Simulation summary

Au$_4$In$_3$Sn$_3$ intermetallic [#156]; DFT-r2SCAN; mean Bader atomic volume of gold: 25.2 Å3; mean Bader atomic volume of indium: 21.6 Å3; mean Bader atomic volume of tin: 23.5 Å3
CdSnAsP [#24]; GW (G0W0 from r2SCAN); calculated electronic band gap: 0.66 eV